Calculated properties

Bi adatom on bare TaC(100) by transition-state theory on RPBE with r²SCAN+rVV10's prefactor (remark: the same calculation in r2SCAN+rVV10 missed its lab check on barriers) => rate per path of hopping in the easiest direction (25 °C) 0.30 s⁻¹, rate per path of hopping in the easiest direction (100 °C) 99 s⁻¹, rate per path of hopping in the easiest direction (250 °C) 74000 s⁻¹, rate per path of hopping in the easiest direction (400 °C) 2.9e+06 s⁻¹
decomposition of surface-bound (CH3)3CNH2 to surface-bound CH3C(CH2)(CH3)NH2 and H on Mo(110) with 10.7 coadsorbed CO per nm², 1.12 nm² cell by rev-vdW-DF2 (remark: this method missed its lab check on clean surfaces' barriers; any barrier to entering the layer is left out) => energy of the transition state relative to the gas-phase reactant 0.29 eV
tungsten (Pm-3n), A15 structure, in tension along [111], other stresses relaxed by r2SCAN => volume change (at 1% tensile strain) 0.3 %, volume change (at 2.5% tensile strain) 0.8 %, volume change (at 5% tensile strain) 1.6 %, volume change (at 7.5% tensile strain) 2.5 %, volume change (at 10% tensile strain) 3.3 %, volume change (at 12.5% tensile strain) 4.2 %
reaction CH3OH* → CH3* + OH* on Ir(111) precovered with 1.9 hfac per nm², 1.61 nm² cell, hfac: hexafluoroacetylacetonate by RPBE//rev-vdW-DF2 => energy of the transition state relative to the gas-phase reactant 2.58 eV
NaCl-type ZnO with Sc on 8.33% of cation sites, compensated by 4.17% cation-site vacancies, stress-free, one quasi-random Zn42Sc4O48 cell by r2SCAN (remark: the same calculation in r2SCAN+rVV10 missed its lab check) => energy relative to the wurtzite phase 108.5 meV per formula unit
SiO2 (amorphous, OH surface density 4.1/nm²), etch step (*O)3SiF + HBr(g) → (*O)2SiBrF + *OH (HBr breaking the Si-O back bond), at the Si that starts bonded to F at 1.58, O at 1.60, O at 1.61 and O at 1.63 Å, whose 1.63 Å bond breaks, 1.45 nm² cell by HSE06-D3(BJ)//r²SCAN+rVV10 with a CCSD(T) cluster correction (remark: r2SCAN+rVV10 missed its lab check on barriers; one patch of a glass that a learned potential made; one site of one small amorphous model; the reference surface relaxed to a lower form; the surface is metastable, as it has a lower form) => activation barrier (from the adsorbed state) 1.49 eV, transition-state energy (relative to the separated reactants) 1.17 eV, reverse barrier 1.70 eV, overall barrier (largest rise from any state to a later one) 1.49 eV
the gas-phase dissociation SbCl2(NHtBu)⁻ → SbCl(NHtBu)⁻ + Cl by ωB97M-V//ωB97X-D3(BJ) (remark: not checked against measurements) => dissociation energy at 0 K 3.43 eV
Si(110), with one H on each top Si atom, after replacing 4.8 H per nm² by I, removal of one surface atom as SiI2(g), 1.25 nm² cell by r²SCAN+rVV10 (remark: not checked against measurements; an upper bound) => removal energy (at the easiest site found, with any ligands taken from the surface) 4.58 eV
CoCp(CO)2 adsorbed on fluorinated rutile SnO2(110), with 4.7 terminal F and 4.7 bridging F per nm², coverage 0.78 per nm², intact by r²SCAN+rVV10 (remark: the gap nearly closes, so it's sensitive to the cell and method) => net Bader charge on the adsorbate 0.94 e, vacuum level shift on adsorption -3.21 eV, magnitude of the adsorbate's Hirshfeld spin moment 0.92 μB
MnCl2 bulk (R-3m), etch reaction MnCl2(s) + 2 HBr(g) → MnBr2(g) + 2 HCl(g) by r²SCAN+rVV10 => overall reaction energy per atom removed 2.08 eV
Si dangling bond (backed by three O) with added NH2 near the interface of SiO2 on Si(110), 4.3 Å into the amorphous SiO2 from interface 2 by HSE06 (remark: one site in one model; the site was built around H, so may be tight; a lower structure may be missing; not checked against measurements) => passivation reaction energy (negative if exothermic) exchanging atoms with N2 molecules and H2 molecules (Fermi level at mid-gap of Si) -3.16 eV, passivation reaction energy (negative if exothermic) from NH3, releasing 1/2 H2 (Fermi level at mid-gap of Si) -2.05 eV
product complex (PC) for the ligand exchange NbHF4(g) + SiH4(g) → NbH2F3(g) + SiH3F(g), singlet by PW6B95-D3(BJ)//ωB97X-D3(BJ) (remark: not checked against measurements) => enthalpy at 298 K relative to the separated reactants 16.7 kJ/mol
gaseous SiO(OH)2, name: dihydroxooxosilicon by binary-encounter-Bethe (BEB) theory on G0W0 levels//ωB97X-D3(BJ) (remark: not checked against measurements) => total electron-impact ionization cross section at 100 eV 8.06 Å², total electron-impact ionization cross section at 200 eV 6.83 Å², total electron-impact ionization cross section at 500 eV 4.23 Å², total electron-impact ionization cross section at 1000 eV 2.61 Å²
gas-phase silylation Ni(tmeda)Cl2 + SiH4 → Ni(tmeda)(SiH3)Cl + HCl, tmeda: tetramethylethylenediamine by transition-state theory with Eckart tunneling on PBE0-D3(BJ)//ωB97X-D3(BJ) (remark: not checked against measurements; needs a change of spin, so may be far slower) => log10 of the rate constant in cm³ molecule⁻¹ s⁻¹ (100 °C, triplet path, high-pressure limit) -32.3, log10 of the rate constant in cm³ molecule⁻¹ s⁻¹ (200 °C, triplet path, high-pressure limit) -28.3, log10 of the rate constant in cm³ molecule⁻¹ s⁻¹ (300 °C, triplet path, high-pressure limit) -25.6, log10 of the rate constant in cm³ molecule⁻¹ s⁻¹ (400 °C, triplet path, high-pressure limit) -23.7
ordered AlSb0.125As0.875 (F-43m), point defect Mo(Al), an ordered alloy, on the 16e site with 3 As + 1 Sb neighbours at a mean 2.49 Å by HSE06 (remark: less sure for a partly filled d or f shell; a charge may not be stable) => transition level above valence band (0/-1) 1.63 eV, transition level below conduction band (0/-1) 0.03 eV
Pt(acac)2(g) + O(g) → Pt(CH3C(O)CHC(CH2)O)(acac)(g) + OH(g), acac: acetylacetonate by transition-state theory with Eckart tunneling on PBE0-D3(BJ)//ωB97X-D3(BJ) (remark: not checked against measurements) => log10 of the rate constant in cm³ molecule⁻¹ s⁻¹ (100 °C, high-pressure limit) -11.9, log10 of the rate constant in cm³ molecule⁻¹ s⁻¹ (200 °C, high-pressure limit) -11.8, log10 of the rate constant in cm³ molecule⁻¹ s⁻¹ (300 °C, high-pressure limit) -11.7, log10 of the rate constant in cm³ molecule⁻¹ s⁻¹ (400 °C, high-pressure limit) -11.6